| compound | symmetry | case | method | remark | surface energy [J/m2] |
|---|---|---|---|---|---|
| AcI3 (11-20) surface | P-6, hexagonal | - | r2SCAN+rVV10 | - | 0.1 |
| Ru8Cu (0001) surface | P-3m1, trigonal | - | r2SCAN | - | 1.6 |
| Cs8PdI6 (312) surface | I4/mmm, tetragonal | - | r2SCAN+rVV10 | - | 0.2 |
| Li2MgZnAs2 (111) surface | I-42d, tetragonal | - | r2SCAN | - | 0.6 |
| Cd6Te5S (33-1) surface | Cm, monoclinic | - | r2SCAN+rVV10 | - | 0.4 |
| KSn2I4Cl | Cmcm | (130) surface | r2SCAN | - | 0.1 |
| thiospinel CuZr2S4 (310) surface | - | - | r2SCAN | - | 0.8 |
| TaW2Mo2 (01-18) surface | R-3m, rhombohedral | - | r2SCAN | - | 3.5 |
| CsTlTe (112) surface | Pnma, orthorhombic | - | r2SCAN | - | 0.2 |
| MgIn2O4 (211) surface | P4122, tetragonal | - | r2SCAN | may be polar | 1.5 |
| TaNiRh (110) surface | I4mm, tetragonal | spin polarization neglected | r2SCAN | - | 2.2 |
| Ni4GaSi7 (221) surface | P-43m, cubic | spin polarization neglected | PBEsol | - | 1.4 |
| PbY8Ta3O21 (11-1) surface | C2, monoclinic | - | r2SCAN | may be polar | 1.2 |
| zinc-blende AlN (110) surface | - | - | r2SCAN | - | 2.5 |
| Cu3As | P63cm | (11-21) surface | r2SCAN | perhaps lowered by a distortion | 0.7 |
| BC18O2F15 | P-1 | (010) surface | r2SCAN+rVV10 | - | 0.1 |